First-principles data

We ran r2SCAN on Ti2NiB2 (Cmmm) and found that its shear modulus is 150 GPa and its Young's modulus is 365 GPa.
When YThFe4B4 (P4/mmm) (no spin) is calculated with r2SCAN, the formation energy is -0.25 eV/atom.
When FeNa2N2 (110) (No. 72) is calculated with PBEsol, the surface energy is 0.51 J/m2.
We ran PBEsol+DMFT at 600 K with U = 3.5 eV, paramagnetic on VSi17N24 (No. 6) (u: 3.5, double counting: following, bands: pbesol, kelvin: 600) and found that its paramagnet's gap by DMFT is 0.0 eV, its mass enhancement by DMFT is 2.22, its electronic heat capacity coefficient γ by DMFT, per formula unit is 27.3 mJ/(mol K²), its paramagnet's largest lasting local moment along one axis by DMFT is 0.85 μB and its largest instantaneous local moment along one axis by DMFT is 1.71 μB.